Computed values

formula	symmetry	system	theory	remark	result
ordered Ga0.75Al0.25N	Pm	point defect O_N	a hydrogen-like model (on r²SCAN's band mass)	a hydrogen-like estimate	defect's deepest level by HSE06, from the nearer band edge 0.04 eV; dopant donor level below the conduction-band bottom, by HSE06 0.04 eV
Cd2GeP4Si	I-4	-	r2SCAN meta-GGA	-	formation energy -0.23 eV per atom
PW3	I-42m	-	r2SCAN meta-GGA	-	magnetic moment 0.00 μB per atom
Zr3PtC	Cmcm	-	r²SCAN+rVV10	-	magnetic moment 0.00 μB per atom
cubic antiperovskite NNi3Zn	-	(3 1 0)-oriented surface, treated as non-magnetic	r2SCAN meta-GGA	-	surface energy 1.81 J/m²
Ag2Pd5Sb	I4/mmm	-	r2SCAN meta-GGA	-	magnetic moment 0.00 μB per atom
BiTbTe3	R3m	-	r²SCAN+D4	-	bulk modulus 27 GPa
Ni2Te3V	P2_1/m	-	r²SCAN+rVV10	-	elongation of the equilibrium shape 1.15; flatness of the equilibrium shape 3.52; share of the equilibrium shape on its main form of face 61 %; mean surface energy of the equilibrium shape 0.42 J/m²; formation energy of a 5 nm particle -0.250 eV per atom; sphericity of the equilibrium shape 0.69
dolomite-type B2O6SnSr	-	-	r²SCAN+rVV10	-	formation energy -2.67 eV per atom
alpha-sodium trioxovanadate(V)	C2/c	(1 1 0)-oriented surface	r²SCAN+rVV10	-	surface energy 0.45 J/m²
ZrTiPd	Amm2	(013) surface	r2SCAN meta-GGA	-	surface energy 1.78 J/m²
Bi4Ir6O19	I23	neutral O vacancy	r2SCAN meta-GGA	-	change of the net moment by a vacancy -1.56 μB